{"compound": "Zn2Hg2Se3Te", "space_group": "Pm", "system": "+2.4% uniaxial strain along [100], other dimensions held", "method": "DFT-PBEsol", "strain energy E_s [meV per atom]": 4.663, "uniaxial stress (+ tensile, − compressive) [GPa]": 2.292}
{"compound": "ScInAlN3", "space_group": "Imm2, orthorhombic", "system": "uniaxial strain ε = -1% along [100]", "method": "PET-OMat-S+D3(BJ) (machine-learned potential)", "strain energy E_s [meV per atom]": 1.421, "uniaxial stress (+ tensile, − compressive) [GPa]": -4.222}
{"compound": "copper indium oxide", "space_group": "R3m, rhombohedral", "system": "uniaxial strain ε = +0.75% along [11-20]", "method": "PET-OMAD-S (machine-learned potential)", "strain energy E_s [meV per atom]": -0.118, "uniaxial stress (+ tensile, − compressive) [GPa]": -0.265}
{"compound": "ordered Hf0.25Ti0.75O2", "space_group": "C222, orthorhombic", "system": "+2.25% [100] uniaxial strain, lateral dimensions fixed", "method": "GFN1-xTB (tight binding)", "strain energy E_s [meV per atom]": 3.811, "uniaxial stress (+ tensile, − compressive) [GPa]": 4.956}
{"compound": "NaH4N3C3O4", "space_group": "P-1, triclinic", "system": "uniaxial strain ε = -2% along [001]", "method": "PBE+D3(BJ)", "strain energy E_s [meV per atom]": 1.068, "uniaxial stress (+ tensile, − compressive) [GPa]": -1.656}
{"compound": "corundum-type indium sulphide", "system": "(0001) in-plane biaxial strain of +2.4%", "method": "revPBE+D3", "strain energy E_s [meV per atom]": 10.41, "average in-plane stress (tensile positive) [GPa]": 3.109}
{"compound": "ordered Sn0.4Si0.6", "space_group": "Imm2, orthorhombic", "system": "+1% (100) biaxial strain, out-of-plane dimension fixed", "method": "GFN1-xTB (tight binding)", "strain energy E_s [meV per atom]": 2.747, "average in-plane stress (tensile positive) [GPa]": 1.633}
{"compound": "Mg2ZnO3", "space_group": "P-3m1", "system": "+3% uniaxial strain along [0001], other dimensions held", "method": "rigid-ion Morse (force field)", "strain energy E_s [meV per atom]": 8.239, "uniaxial stress (+ tensile, − compressive) [GPa]": 9.275}
{"compound": "SnPtCo2O4", "space_group": "C2/m", "system": "+0.8% biaxial strain in the (001) plane", "method": "PET-OMAD-S (machine-learned potential)", "strain energy E_s [meV per atom]": 1.530, "average in-plane stress (tensile positive) [GPa]": 2.838}
{"compound": "Zr6CN5", "space_group": "C2/m, monoclinic", "system": "(010) in-plane biaxial strain of +1.5%", "method": "PET-MAD-S 1.6 (machine-learned potential)", "strain energy E_s [meV per atom]": 8.972, "average in-plane stress (tensile positive) [GPa]": 7.416}
{"compound": "rock-salt LaN", "space_group": "Fm-3m", "system": "-1.2% uniaxial strain along [001]", "method": "r2SCAN+rVV10", "strain energy E_s [meV per atom]": 1.654, "uniaxial stress (+ tensile, − compressive) [GPa]": -2.375}
{"compound": "InGa5SbAs5", "space_group": "P3m1", "system": "-1% biaxial strain in the (0001) plane", "method": "PET-MAD-S 1.6+D3(BJ) (machine-learned potential)", "strain energy E_s [meV per atom]": 2.077, "average in-plane stress (tensile positive) [GPa]": -1.391}
{"compound": "ordered Si0.5Ge0.5", "space_group": "P3m1, trigonal", "system": "(0001) in-plane biaxial strain of +3.6%", "method": "LAK", "strain energy E_s [meV per atom]": 33.85, "average in-plane stress (tensile positive) [GPa]": 6.341}
{"compound": "wurtzite aluminium arsenide", "system": "(0001) in-plane biaxial strain of -1.5%", "method": "DFT-r2SCAN", "strain energy E_s [meV per atom]": 5.937, "average in-plane stress (tensile positive) [GPa]": -2.791}
{"compound": "HfMoN2", "space_group": "P-3m1", "system": "+0.8% biaxial strain in the (10-10) plane", "method": "PET-OMat-S (machine-learned potential)", "strain energy E_s [meV per atom]": 2.694, "average in-plane stress (tensile positive) [GPa]": 4.662}
{"compound": "RuPt4", "space_group": "I4/mmm, tetragonal", "system": "(001) in-plane biaxial strain of +0.75%", "method": "SevenNet-0 (machine-learned potential)", "strain energy E_s [meV per atom]": 0.979, "average in-plane stress (tensile positive) [GPa]": 1.334}
{"compound": "hexagonal Rb3Sb", "space_group": "P63/mmc", "system": "+2.4% biaxial strain in the (0001) plane, other dimensions held", "method": "CHGNet 0.3.0 (machine-learned potential)", "strain energy E_s [meV per atom]": 5.054, "average in-plane stress (tensile positive) [GPa]": 0.506}
{"compound": "ordered AgTa0.5Nb0.5O3", "space_group": "R3, rhombohedral", "system": "(11-20) in-plane biaxial strain of +2.4%", "method": "CHGNet 0.3.0 (machine-learned potential)", "strain energy E_s [meV per atom]": 6.594, "average in-plane stress (tensile positive) [GPa]": 3.286}
{"compound": "HfZrTiN3", "space_group": "P3m1, trigonal", "system": "(0001) in-plane biaxial strain of +3%", "method": "PET-OMAD-S (machine-learned potential)", "strain energy E_s [meV per atom]": 21.95, "average in-plane stress (tensile positive) [GPa]": 10.76}
{"compound": "InGaSb2", "space_group": "P3m1", "system": "-2% biaxial strain in the (0001) plane", "method": "DFT (LDA)", "strain energy E_s [meV per atom]": 8.517, "average in-plane stress (tensile positive) [GPa]": -2.312}
{"compound": "titanium orthosilicate", "space_group": "C2, monoclinic", "system": "+2% (010) biaxial strain, out-of-plane dimension fixed", "method": "MACE-MPA-0 (machine-learned potential)", "strain energy E_s [meV per atom]": 4.504, "average in-plane stress (tensile positive) [GPa]": 2.273}
{"compound": "β-Ge3N4", "space_group": "P63/m", "system": "+1.5% biaxial strain in the (0001) plane", "method": "PBE+D3(BJ)", "remark": "doubtful: it includes the strain energy of another functional's geometry", "strain energy E_s [meV per atom]": 4.016}
{"compound": "ordered NbMoS2.5Se1.5", "system": "two-dimensional crystal, ε_biax = +2% in plane", "method": "PET-OMat-S (machine-learned potential)", "strain energy E_s [meV per atom]": 8.727, "average in-plane stress σ_2D (+ tensile, − compressive) [N/m]": 2.171}
{"compound": "Fe2Mo", "space_group": "P63/mmc", "system": "+1% uniaxial strain along [11-20]", "method": "CHGNet 0.3.0 (machine-learned potential)", "strain energy E_s [meV per atom]": 0.443, "uniaxial stress (+ tensile, − compressive) [GPa]": 1.152}